Simulation summary

transition-state theory on rev-vdW-DF2//r²SCAN+rVV10 predicts that the reaction [C4H10O3P]* + Mo(cht)(CO)3 → [C4H10O3P]Mo(cht)(CO)2* + CO (Mo(cht)(CO)3 = tricarbonyl(cycloheptatriene)molybdenum) at a full inhibitor layer of butylphosphonic acid (bound by BuPO3H2 + OH* → PC4H10O3* + H2O; 3.4 per nm²) on amorphous SiO<sub>2</sub> with 4.1 OH/nm² (1.45 nm² periodic slab, gas held at 10 Pa) (remark: not checked against measurements; one patch of a glass that a learned potential made; the separated products may be too high; the slab has a lower form; with estimated vibrations) has an Arrhenius activation energy for desorption of the gaseous product at 250 °C of 0.66 eV and a decadic logarithm of the rate constant for release of the gaseous product from the surface in s⁻¹ at 250 °C of 8.7.